Calculated properties

| Crystal | Space group | System | Theory | Remark | Surface energy γ [J/m2] |
|---|---|---|---|---|---|
| Au2 Nb1 Zn3 | P4/mmm | (101) surface, 11.1 Å film | r2SCAN+SOC | doubtful: it includes the strain energy of another functional's geometry | 1.3 |
| HfNb2N | P4/nmm | (100) surface, 6.5 Å film | GGA-PBEsol | - | 2.6 |